Simulation summary

According to hybrid DFT (HSE06), W replacing In neighboring F at an interstitial site in ZnGaInO4 [P2/m] (Ga and Zn ordered in rows, charge +1, spin 1/2, on the In site with 6 O at a mean 2.19 Å, about Cs symmetry, nucleus: Zn with 4 O at 1.96 to 2.05 Å, 3.52 Å from the atom with the most spin, mean of 2 alike) (remark: sensitive to the k-mesh; the isotropic part lacks core polarization) has a zinc-67 hyperfine interaction along the principal axis of weakest coupling of 1.64 MHz, an intermediate-magnitude principal value of the ⁶⁷Zn hyperfine tensor of 1.69 MHz and a largest-magnitude principal value of the ⁶⁷Zn hyperfine tensor of 2.09 MHz.